First-principles data

Task: estimate the LAK on r2SCAN geometries result for an In atom (with a share of the trapped electrons; neighbours O at 2.14, 2.17, 2.24 and 2.24 Å; nearest metal In at 3.09 Å; 1.69 Å from the defect) at an O vacancy (charge 0; the missing O was bonded to 4 In; nearest metals In at 1.7 Å, In at 2.0 Å, In at 2.3 Å, In at 2.7 Å and In at 3.4 Å) in am-In₂O₃ (remark: such values missed their lab check, which had only other elements; a learned potential made the glass).
Answer: nuclear quadrupole interaction constant C_Q(¹¹⁵In) 146 MHz and asymmetry parameter η of the electric field gradient tensor 0.58

Q: What does PBEsol ΔSCF on r2SCAN+rVV10 geometries give for a C atom (bonded to H, 2 C and Zr; one of 5 alike) of intact adsorbed ZrCp(NMe2)3 on fluorinated (-111) surface of monoclinic HfO₂ with 18.3 F atoms per nm² (adsorption density 0.76 nm⁻²) (remark: not checked against measurements; the surface is metastable, as it has a lower form; partly dissociated, with a bond stretched by over 18%; a bond of the surface opens)?
A: The ΔEB(C 1s) relative to C(H, 2 C, Zr) in gaseous ZrCp(NMe2)3 is 1.21 eV.

Q: What does rev-vdW-DF2 give for SiH₃SiH₂ adsorbed on the F-precovered (16.9 nm⁻²), Si-terminated (112) surface of tetragonal MoSi₂ (1.24 nm² surface supercell) (remark: this method missed its lab check on clean surfaces; the surface itself rearranges; the layer rearranges into a higher form than its reference, and a lower one may exist; the layer has a lower arrangement that the search missed; may include a further rebuilding of the surface)?
A: The formation energy with SiH₄(g) and H₂(g) as reference states is 0.43 eV and the adsorption energy difference from the bare surface (positive if weaker) is 1.34 eV.

Q: What does r2SCAN give for an O atom (bonded to 1 In, 1 Ga and 1 Zn; 2.66 Å from the defect) at an O vacancy with one H 2.4 Å away (charge -1; as H on metal; the missing O was bonded to 2 Ga and 1 Zn; the metals nearest to the vacant site are Zn at 1.4 Å, Ga at 1.4 Å, Ga at 2.0 Å, Zn at 3.4 Å and Zn at 3.7 Å) in non-crystalline InGaZnO₄ formed by cooling at 3 kelvin per picosecond (remark: not checked against measurements; a learned potential made the glass; it may ionize in a larger cell; metals trap two of the electrons, and in HSE06 such forms are almost never as stable as charge +1; without the cell's charged background, about 0.2 eV higher per unit of positive charge; with the core hole its sign may differ)?
A: The O 1s XPS binding energy shift (initial-state approximation) referenced to the mean of all O sites in the defect-free film is -0.35 eV and the initial-state O 1s core-level shift (CLS) from the same atom's binding energy in the pristine structure is -0.39 eV.

Q: What does r2SCAN+rVV10 give for the band of the Si-O stretch of OH bonded to Si (mixed with the bend of OH bonded to Si; motion of the slab's own bonds; the lower in wavenumber of 2 such; one mode per cell) at the reacting site after the step O-SiMe3* + AlMe3 → O-AlMe2* + SiMe4 (earlier: SiMe3(NMe2) binds at O-H and loses NMe2 as HNMe2) on α-cristobalite SiO₂(101) with a single-silanol density of 4.9 nm⁻² (1.6 nm² supercell) (remark: not checked against measurements; the product may have lower forms)?
A: The IR intensity per cell with the field normal to the surface is 14 km/mol.

Q: What does HSE06 give for a Cu_Ga center in zinc blende GaP (charge 0, spin 1, about C3v symmetry, nucleus: Ga with 4 P at 2.34 to 2.37 Å, 3.9 Å from the atom with the most spin, mean of 3 alike) (remark: sensitive to the k-mesh; rough, as it's sensitive to the k-mesh; the isotropic part lacks core polarization)?
A: The gallium-69 hyperfine parameter along the principal axis of weakest coupling is -19.0 MHz, the ⁶⁹Ga principal hyperfine coupling constant (second largest in magnitude) is -19.1 MHz and the gallium-69 hyperfine parameter along the principal axis of strongest coupling is -20.4 MHz.

Task: estimate the RPBE result for diffusion of the interstitial N along the (114)[1-10] symmetric tilt grain boundary in C11b WSi2 (remark: not checked against measurements).
Answer: point-defect segregation energy from bulk WSi₂ (negative if exothermic) -2.10 eV

Task: estimate the HSE06 ΔSCF on r2SCAN+rVV10 geometries result for a B atom (in B2H6; bonded to 4 H, and to Al of the surface) of reacted B2H6 (rearranged) on bare AlN(10-10) (coverage 1.08 per nm²) (remark: its lab check passed, but had no case like this; other products may be lower).
Answer: binding energy Eb of the boron 1s level with respect to the vacuum level of the surface without adsorbates (calibrated to one measured line) 194.19 eV

Task: estimate the HSE06 on r2SCAN geometries result for an O atom (bonded to 1 In, 1 Ga and 1 Zn; 3.44 Å from the defect) at an O vacancy (charge +2; the missing O was bonded to 1 In, 1 Ga and 1 Zn; nearest metals Zn at 2.2 Å, In at 2.4 Å, Ga at 2.7 Å, Ga at 3.2 Å and Ga at 3.8 Å) in a-InGaZnO (In:Ga:Zn = 1:4:1) (remark: such values missed their lab check; a learned potential made the glass).
Answer: NQCC C_Q for ¹⁷O 6.25 MHz

Task: estimate the HSE06 on r2SCAN+rVV10 geometries result for a parallel bilayer of MgBr2 on ZrSe2 in AbC AbC stacking (sites lettered from the bottom, anions in capitals, strained to a common lattice) (remark: not checked against measurements).
Answer: computed energy gap 1.24 eV

Task: estimate the HSE06 result for wurtzite ZnO with Zr on 4.17% of the cation sites and compensating vacancies on 4.17% of the cation sites (stress-free, one quasi-random Zn44Zr2O48 cell) (remark: not checked against measurements).
Answer: cell length a 3.271 Å and unit-cell parameter c 5.184 Å

Q: What does r2SCAN give for an Sn atom dissolved interstitially in amorphous Hf₄₁Si₁₁N₄₈ (optimized from starting points in the largest free-volume pockets, avg. over sites) (remark: not checked against measurements; a learned potential made the glass)?
A: The solution energy referenced to bulk Sn is 1.42 eV.

Task: estimate the LAK on r2SCAN geometries result for an O atom (bonded to 3 Ga; 2.07 Å from the defect) at an O vacancy holding two H (charge +2; as one H on metal and a hydroxyl; the missing O was bonded to 3 Ga; nearest metals Ga at 1.9 Å, Ga at 1.9 Å, Ga at 3.1 Å, Ga at 3.8 Å and Ga at 3.9 Å) in amorphous ternary oxide containing indium and gallium in a mole ratio of 1 to 5 (remark: such values missed their lab check; a learned potential made the glass).
Answer: NQCC C_Q for ¹⁷O 2.44 MHz

Q: What does binary-encounter-Bethe (BEB) theory on Hartree-Fock orbitals with an ωB97M-V threshold give for gaseous ZnMe(SH) (name: methyl(sulfanyl)zinc) (remark: this method missed its lab check)?
A: The maximum total ionisation cross section by electron impact is 9.88 Å².

Q: What does harmonic transition-state theory on rev-vdW-DF2 give for NH₃* → NH₂* + H* on Rh(211) precovered with 9.4 NH/nm² (1.07 nm² surface supercell) (remark: this method missed its lab check on clean surfaces' barriers)?
A: The base-10 logarithm of the forward reaction rate constant in s⁻¹ at 200 °C is 0.4, the base-10 logarithm of the forward reaction rate constant in s⁻¹ at 300 °C is 2.3, the base-10 logarithm of the forward reaction rate constant in s⁻¹ at 400 °C is 3.7, the log10(k_rev/s⁻¹) at 300 °C, per site at unit coverages is 3.3 and the log10(sr) at 300 °C, with sr the reactive sticking coefficient without blocking by the layer is -8.7.

Task: estimate the r2SCAN result for an O atom (bonded to 3 Ga; 2.73 Å from the defect) at an O vacancy holding one H (charge -1; as H on metal; the missing O was bonded to 3 Ga; nearest metals Ga at 1.9 Å, Ga at 1.9 Å, Ga at 2.0 Å, Ga at 2.6 Å and Ga at 3.2 Å) in amorphous Ga2O3 (remark: such values missed their lab check; a learned potential made the glass; metals trap two of the electrons).
Answer: NQCC C_Q for ¹⁷O 5.07 MHz and asymmetry parameter η of the electric field gradient tensor 0.69

Task: estimate the transition-state theory with Eckart tunneling on ωB97M-V//ωB97X-D3(BJ) (ωB97X-V for some structures) result for the homogeneous gas reaction RuCl₂(CO)₃ + SiF₂ → Ru(SiClF₂)Cl(CO)₃ (bond insertion) (remark: this method missed its lab check on rates; in ωB97M-V at 300 °C it's limited by collisions, so only an upper bound; part of the path wasn't followed, so the barrier may be higher; overstated, as the saddle lies below the reactants; may be far slower at low pressure).
Answer: decadic logarithm of the reaction rate constant in cm³ per molecule per second at 100 °C in the high-pressure limit -9.5, decadic logarithm of the reaction rate constant in cm³ per molecule per second at 200 °C in the high-pressure limit -9.5, decadic logarithm of the reaction rate constant in cm³ per molecule per second at 300 °C in the high-pressure limit -9.4 and decadic logarithm of the reaction rate constant in cm³ per molecule per second at 400 °C in the high-pressure limit -9.4

Q: What does r2SCAN+rVV10//rev-vdW-DF2 give for Ir(CH₂CHCH₂)(CO)₃* → Ir(CH₂CCH₂)(CO)₃* + H* on Ir(211) precovered with 7.7 NH/nm² (1.82 nm² surface supercell) (remark: the same calculation in rev-vdW-DF2 missed its lab check on clean surfaces' barriers; an adsorbed state may be short-lived; it may split as it lands; the barrier may be far too high, as the path may not begin at the reactant's lowest pose)?
A: The forward barrier Ea,fwd, referenced to the adsorbed reactant is 0.54 eV.

Task: estimate the optB88-vdW//rev-vdW-DF2 result for SiH3Cl adsorbed on Si-terminated NbSi2(10-12) precovered with 16.9 Nb per nm² (1.53 nm² cell) (remark: the same calculation in rev-vdW-DF2 missed its lab check on clean surfaces; an adsorbed state may be short-lived; it may split as it lands; the layer has a lower arrangement that the search missed; the layer is metastable).
Answer: adsorption energy (negative values indicate binding) -2.34 eV

Task: estimate the r2SCAN result for F diffusion along the Σ5 (001) twist grain boundary in bcc Mo (remark: this method missed its lab check).
Answer: solute segregation energy from the preferred site in bulk molybdenum (negative for binding) -2.46 eV

Task: estimate the DD-r2SCAN result for an O_F center in CaF₂ in No. 225 (overall spin moment 0 μB when the defect charge is +1, 1 μB when it is 0).
Answer: ε(+1/0) − Ev 3.96 eV and donor ionization energy (+1/0) 8.80 eV

Q: What does HSE06 give for an N atom (bonded to 2 Si at 1.68 to 1.71 Å and 1 Ga at 1.91 Å; 2.7 Å from the defect's centre; 1.1 Å into the amorphous Si3N4 from the interface at the metal face (0001) of Al0.25Ga0.75N) at an N dangling bond (backed by two Si and one Al) (charge -1; 1.1 Å into the amorphous Si3N4 from the interface at the metal face (0001) of Al0.25Ga0.75N) in a stack of Si3N4 on the polar faces of Al0.25Ga0.75N (remark: one small model of the interface)?
A: The ground-state intrinsic atomic orbital (IAO) charge on the nitrogen atom is -1.06 e.

Task: estimate the r2SCAN ΔSCF on r2SCAN+rVV10 geometries result for an O atom (bonded to Mo) of intact adsorbed MoO2Cl2 on clean In₀.₅Ga₀.₅As(110) surface (adsorption density 0.69 nm⁻²) (remark: not checked against measurements; the alloy is an ordered stand-in; less sure, as electrons probably drifted into a level that the hole pulls down).
Answer: EB(O 1s) − EB(O 1s, O bonded to Mo in MoO₂Cl₂ gas) -2.74 eV and final-state effect on the O 1s core-electron binding energy shift from O bonded to Mo in gaseous MoO₂Cl₂ -2.52 eV

Task: estimate the LAK on r2SCAN geometries result for an O atom (bonded to 1 In, 1 Ga and 1 Zn at 1.84 to 2.07 Å) in amorphous In-Ga-Zn oxide (In:Ga:Zn = 2:3:1) (defect-free, quenched sample 8) (remark: such values missed their lab check; a learned potential made the glass).
Answer: NQCC C_Q for ¹⁷O 5.26 MHz

Task: estimate the TASK on r2SCAN+rVV10 geometries result for HfS2 (P-3m1) with V on 4.17% of the Hf sites (6.2×10²⁰ cm⁻³) (bulk layered crystal, periodic array of neutral dopants, at the undoped r2SCAN+rVV10 lattice, no spin-orbit coupling) (remark: not checked against measurements).
Answer: computed ΔEg on doping (host-like band edges) -0.021 eV

Q: What does r2SCAN give for wurtzite AlN with 4.17% Ga and 4.17% Gd on the cation sublattice (zero stress, single Al₄₄Ga₂Gd₂N₄₈ SQS, monodomain state) (remark: not checked against measurements)?
A: The stiffness tensor element c11 is 374 GPa, the stiffness tensor element c12 is 137 GPa, the stiffness tensor element c13 is 109 GPa, the stiffness tensor element c33 is 360 GPa and the stiffness tensor element c44 is 112 GPa.

Task: estimate the PBEsol on HSE06 geometries result for a Co_La center in A-type La₂O₃ (charge +3, spin 5/2, about Cs symmetry, nucleus: Co with 4 O at 1.79 to 1.83 Å, part of the defect and with the most spin) (remark: a lower, rearranged state exists; not a gapped ground state in this method).
Answer: spin density integrated over the atom's Voronoi cell 2.921 electrons

Task: estimate the HSE06-D3(BJ)//r2SCAN+rVV10 result for the etch step CCl4(g) → CCl3 (near the surface, with no covalent bond to it) + Cl (on 1 Al), with the surface's Al-O formed, where the CCl3 is held as a cation (CCl4 breaking its C-Cl bond) on bare a-Al₂O₃ (1.11 nm² supercell) (remark: not checked against measurements; one patch of a glass that a learned potential made).
Answer: Ea (from the adsorbed state) 0.50 eV, TS energy relative to isolated reactants -0.23 eV, back-reaction barrier 0.18 eV and effective barrier (largest energy rise from an earlier to a later state along the pathway) 0.50 eV

Q: What does r2SCAN give for Ti on Zr's site next to interstitial O in monoclinic ZrO2 in P21/c (in its lowest form at each charge) (remark: the supercell may bias an open shell's anisotropy; not checked against measurements)?
A: The strain derivative of the defect formation energy, dE_f/dε, for biaxial tension in the (001) plane, q = +1, EF at the VBM is 99 meV/% and the ∂E_form/∂ε for [100] uniaxial loading with free lateral relaxation, tensile strain positive, charge +1, Fermi energy at the VBM is -3 meV/%.

Q: What does r2SCAN give for Ru in No. 225 ([111] tensile test at a constant confining pressure of 8 GPa, other stresses relaxed, stress and strain measured from the hydrostatically compressed state)?
A: The minimum eigenvalue of the acoustic tensor at 2.5% tensile strain is 121.6 GPa.

Q: What does DD-PBE0 on HSE06 geometries give for the Ga_Mg-Li_Mg complex in MgO in No. 225 (charge +1, spin 1/2, about Cs symmetry, nucleus: O with 6 Mg at 2.08 to 2.15 Å, 2.92 Å from the atom with the most spin, mean of 2 alike) (remark: HSE06, which gave the structure, may spread the hole too far)?
A: The ¹⁷O isotropic hyperfine coupling constant is -3.26 MHz, the ¹⁷O anisotropic HFCC A_aniso (A∥ = A_iso + 2A_aniso) is -6.15 MHz, the CQ(¹⁷O) is -0.88 MHz and the spin density integrated over the atom's Voronoi cell is 0.033 electrons.

Q: What does rev-vdW-DF2//r2SCAN+rVV10 give for the reaction N-H* + N-Si(NH2)3* → (N)2Si(NH2)2* + NH3 (condensation; following N-H* + SiCl4 → N-SiCl3* + HCl and then N-SiCl3* + NH3 → N-SiCl2(NH2)* + HCl and then N-SiCl2(NH2)* + NH3 → N-SiCl(NH2)2* + HCl and then N-SiCl(NH2)2* + NH3 → N-Si(NH2)3* + HCl; the grafted Si is bonded to one NH of the surface) on β-Si₃N₄(0001) (NH₂: 6.0/nm², NH: 6.0/nm²) (1.50 nm² surface cell) (remark: not checked against measurements)?
A: The reaction energy ΔE with the products at infinite separation is 0.54 eV.